First-principles data

At the PET-OMat-S (machine-learned potential) level, the Pt_Pd defect in SrPdZnGe2 in I-4m2 (substituted fraction x = 1/5) shows a substitution energy of -0.12 eV.
According to r2SCAN meta-GGA, the Pb_Nb defect (site 1 of 3) in Zr3Nb3C2N4 in P4mm (substituted fraction x = 1/12) (remark: doubtful) has a substitution energy of 5.61 eV.
According to r²SCAN+SOC, Rh substituting for Al (6-fold site) in δ-Pd2Al3 in P-3m1 (1 in 27) (remark: doubtful: it includes the strain energy of another functional's geometry) has a substitution energy of 2.36 eV.
According to SevenNet-0 (machine-learned potential), the Si_Co defect in Heusler FeCo2Ge in Fm-3m (substituted fraction x = 1/16) has a substitution energy of 1.23 eV.
At the DFT-LDA level, the As_Si defect (next to 1 Mo, 5 Si and 4 W) in HfW2MoSi8 in Fmmm (substituted fraction x = 1/16) (remark: doubtful: it includes the strain energy of another functional's geometry) shows a substitution energy of 0.75 eV.
According to HSE06+D3(BJ), the Cl_Se defect (3-fold site) in laitakarite (Bi4Se3) (substituted fraction x = 1/12) (remark: doubtful: the k-mesh, or the interpolation on it, may be too coarse) has a substitution energy of 0.13 eV.
At the MS-PBEl level, the Au_Hg defect (site 1 of 2) in ordered Mg0.2Cd0.4Hg0.4Te in Cm (substituted fraction x = 1/6) (remark: doubtful: it includes the strain energy of another functional's geometry) shows a substitution energy of 0.80 eV.
At the r2SCAN meta-GGA level, the Zr_Hf defect (next to 6 N) in Hf2Nb2CN3 in P4/mmm (substituted fraction x = 1/8) (remark: doubtful) shows a substitution energy of -0.12 eV.